| Compound | Space group | Case | Method | Result |
|---|---|---|---|---|
| GdMn₃O₁₂V₄ | Im-3 | - | PBEsol | lattice parameter a 7.361 Å |
| IrRh₄ | R-3m | Pd incorporated on the Rh sublattice (Pd_{Rh}) (next to 3 Ir and 9 Rh), 1 out of 28 | r2SCAN | lattice parameter a 2.695 Å; length of lattice vector c 33.02 Å; average bond length at the dopant site (12 nearest neighbors) 2.716 Å; relative change in mean atomic volume 0.227 % |
| PtSeSn | Pca2₁ | - | PBEsol | lattice parameter a 6.275 Å; b 6.283 Å; length of lattice vector c 6.252 Å; volumetric mass density 10.58 g/cm3; avg. NN distance r_NN 2.591 Å; shortest interatomic distance 2.570 Å |
| Be₂La₂O₅ | C2/c | P incorporated on the O sublattice (P_{O}) (site 3 of 4), 1 out of 20 | r2SCAN | lattice parameter a 7.696 Å; b 7.367 Å; length of lattice vector c 7.679 Å; average bond length at the dopant site (2 nearest neighbors) 2.211 Å; relative change in mean atomic volume 5.819 % |
| C₄Nb₂TaV | P4/mmm | W incorporated on the Nb sublattice (W_{Nb}), 1 out of 8 | r2SCAN | lattice parameter a 4.406 Å; length of lattice vector c 4.405 Å; average bond length at the dopant site (6 nearest neighbors) 2.179 Å; relative change in mean atomic volume -0.473 % |
| Cu₄In₂MgTi | P4/mmm | Sc incorporated on the Ti sublattice (Sc_{Ti}), 1 out of 4 | r2SCAN | lattice parameter a 4.443 Å; length of lattice vector c 6.255 Å; average bond length at the dopant site (8 nearest neighbors) 2.745 Å; relative change in mean atomic volume 1.109 % |
| CuMn₂S₄ | Fd-3m | N incorporated on the S sublattice (N_{S}), 6.25% N-doped | PBEsol | lattice parameter a 9.460 Å; average bond length at the dopant site (4 nearest neighbors) 1.953 Å; relative change in mean atomic volume -2.494 % |
| rock-salt hafnium(III) nitride | - | Cd incorporated on the Hf sublattice (Cd_{Hf}), 12.5% Cd-doped | r2SCAN | lattice parameter a 4.554 Å; average bond length at the dopant site (6 nearest neighbors) 2.345 Å; relative change in mean atomic volume 1.915 % |
| AlIn₂N₄Sc | P3m1 | - | r2SCAN | lattice parameter a 3.438 Å; length of lattice vector c 10.96 Å |
| AgIn₂MnSe₄ | I-42m | - | PBEsol | lattice parameter a 6.085 Å; length of lattice vector c 11.70 Å; volumetric mass density 5.428 g/cm3; avg. NN distance r_NN 2.532 Å; Se–neighbour distance averaged over the 4 closest atoms 2.604 Å |
| C54 TiSi2 | Fddd | Cd substituting for Si, 3.12% Cd | r2SCAN | lattice parameter a 4.806 Å; b 8.271 Å; length of lattice vector c 8.568 Å; average bond length at the dopant site (10 nearest neighbors) 2.748 Å; relative change in mean atomic volume 1.608 % |
| β-V2O5 | P21/m | Ge substituting for O (site 5 of 5), 1 in 20 | r2SCAN+D3(BJ) | lattice parameter a 6.279 Å; b 3.641 Å; length of lattice vector c 7.024 Å; average bond length at the dopant site (2 nearest neighbors) 1.841 Å; relative change in mean atomic volume 2.237 % |
| CuGe₂Zr | P4/nmm | Si incorporated on the Ge sublattice (Si_{Ge}) (4-fold site), 1 out of 16 | r2SCAN | lattice parameter a 3.779 Å; length of lattice vector c 9.205 Å; average bond length at the dopant site (4 nearest neighbors) 2.387 Å; relative change in mean atomic volume -0.377 % |
| tetragonal lanthanum orthovanadate | I4₁/amd | Sc incorporated on the vanadium sublattice (Sc_{V}), 1 out of 6 | PBEsol | lattice parameter a 7.435 Å; length of lattice vector c 6.601 Å; average bond length at the dopant site (4 nearest neighbors) 1.944 Å; relative change in mean atomic volume 1.837 % |
| Ta4NiAl | P4/mcc | Ge substituting for Al, 1 in 4 | r2SCAN | lattice parameter a 6.285 Å; length of lattice vector c 4.946 Å; average bond length at the dopant site (10 nearest neighbors) 2.702 Å; relative change in mean atomic volume -0.407 % |
| HgK₂Se₄Sn | I-42m | Bi incorporated on the Hg sublattice (Bi_{Hg}), 1 out of 4 | r2SCAN | lattice parameter a 8.077 Å; length of lattice vector c 7.207 Å; average bond length at the dopant site (4 nearest neighbors) 2.884 Å; relative change in mean atomic volume 1.095 % |
| LiO₂V | I4₁/amd | - | r2SCAN | lattice parameter a 3.990 Å; length of lattice vector c 8.530 Å |
| Hf2TiTe6 | R-3 | - | r2SCAN+D3(BJ) | lattice parameter a 6.772 Å; length of lattice vector c 20.12 Å; volumetric mass density 7.297 g/cm3; avg. NN distance r_NN 2.814 Å; average spacing between adjacent layers 6.707 Å |
| CdI₄Zn | P-4m2 | Li incorporated on the Zn sublattice (Li_{Zn}), 1 out of 4 | r2SCAN+D3(BJ) | lattice parameter a 4.256 Å; length of lattice vector c 12.72 Å; average bond length at the dopant site (4 nearest neighbors) 2.720 Å; relative change in mean atomic volume -0.289 % |
| CaHSbZn | R3m | Sn incorporated on the Sb sublattice (Sn_{Sb}), 25% Sn-doped | r2SCAN | lattice parameter a 4.283 Å; length of lattice vector c 16.05 Å; average bond length at the dopant site (3 nearest neighbors) 2.639 Å; relative change in mean atomic volume -0.354 % |
| Al₂S₂Se | I4₁md | - | r2SCAN | lattice parameter a 6.855 Å; length of lattice vector c 10.41 Å; volumetric mass density 2.675 g/cm3; avg. NN distance r_NN 2.285 Å; S–neighbour distance averaged over the 3 closest atoms 2.295 Å |
| Ba2MgF6 | I4/mmm | - | HSE06 | lattice parameter a 4.050 Å; length of lattice vector c 16.54 Å; volumetric mass density 5.056 g/cm3; avg. NN distance r_NN 2.246 Å; shortest interatomic distance 1.928 Å |
| Ca₄O₁₁Ti₄ | Pm | - | PBEsol | lattice parameter a 5.349 Å; b 7.592 Å; length of lattice vector c 5.445 Å |
| BiLa₃Se₂ | P-3m1 | - | r2SCAN | lattice parameter a 4.464 Å; length of lattice vector c 10.83 Å |